{"compound": "Al(CH3CH(CH2)CH3)F2/NiAl(100) (Al-terminated)", "method": "detailed balance with unit sticking on RPBE//rev-vdW-DF2", "remark": "the same calculation in rev-vdW-DF2 missed its lab check on binding energies", "log10 of the thermal desorption rate constant k_des in s⁻¹ at 200 °C": 0.1, "log10 of the thermal desorption rate constant k_des in s⁻¹ at 300 °C": 3.2, "log10 of the thermal desorption rate constant k_des in s⁻¹ at 400 °C": 5.4}
{"compound": "surface-bound SiCl2I2 on (210)-oriented HfSi (silicon termination, axial lengths b < c < a)", "method": "detailed balance with unit sticking on rev-vdW-DF2", "remark": "this method missed its lab check on binding energies; a pose with a barely broken bond is lower; some starts fell apart, so it may be short-lived", "log10 of the thermal desorption rate constant k_des in s⁻¹ at 200 °C": -6.9, "log10 of the thermal desorption rate constant k_des in s⁻¹ at 300 °C": -2.8, "log10 of the thermal desorption rate constant k_des in s⁻¹ at 400 °C": 0.1}
{"compound": "HCN adsorbed on Al-terminated Ni2Al3(10-11)", "method": "detailed balance with unit sticking on rev-vdW-DF2", "remark": "this method missed its lab check on binding energies", "log10 of the thermal desorption rate constant k_des in s⁻¹ at 200 °C": -8.6, "log10 of the thermal desorption rate constant k_des in s⁻¹ at 300 °C": -4.1, "log10 of the thermal desorption rate constant k_des in s⁻¹ at 400 °C": -0.9}
{"compound": "CH3CCH/D0_23-ZrAl3(110) (Al-terminated)", "method": "detailed balance with unit sticking on r²SCAN+rVV10//rev-vdW-DF2", "remark": "the same calculation in rev-vdW-DF2 missed its lab check on binding energies", "log10 of the thermal desorption rate constant k_des in s⁻¹ at 200 °C": -9.7, "log10 of the thermal desorption rate constant k_des in s⁻¹ at 300 °C": -5.0, "log10 of the thermal desorption rate constant k_des in s⁻¹ at 400 °C": -1.7}